[r2SCAN] orthorhombic PtAu14Sn (space group Amm2, orthorhombic): formation energy = 0.0 eV per atom
[r2SCAN] hexagonal Y3FeGa3Sn2 (space group P-62m, hexagonal): mean Bader basin volume (Y) = 16.7 Å³, mean Bader basin volume (Fe) = 17.6 Å³, mean Bader basin volume (Ga) = 20.7 Å³, mean Bader basin volume (Sn) = 32.9 Å³
[HSE06] triclinic C18H32Cl2CoN12O4 (space group P-1, triclinic): theoretical band gap = 4.6 eV
[r2SCAN] monoclinic La2Pt2Ag3 (space group C2/m, monoclinic): mean interband ε2 from 800 to 2500 nm = 31
[r2SCAN+rVV10] monoclinic Cs3DyEr2Se6 (space group C2/m, monoclinic): formation energy = -2.0 eV per atom
[r2SCAN] hexagonal Zr3Ta2Ge3 (space group P6_3/mcm, hexagonal): interband ε2 (0.5 eV) = 49, interband ε2 (0.75 eV) = 35, interband ε2 (1 eV) = 24, interband ε2 (1.25 eV) = 28, interband ε2 (1.5 eV) = 27, interband ε2 (2 eV) = 24
[r2SCAN] tetragonal Y2NiCu3Ga4 (space group P-4m2, tetragonal): mean Bader charge (Y) = 1.74 e, mean Bader charge (Ni) = -0.58 e, mean Bader charge (Cu) = -0.64 e, mean Bader charge (Ga) = -0.24 e
[r2SCAN] hexagonal La2Ag6Ga3 (space group P-62m, hexagonal): nearest neighbours (Ag–Ga) = 2.60 Å, nearest neighbours (La–Ag) = 3.25 Å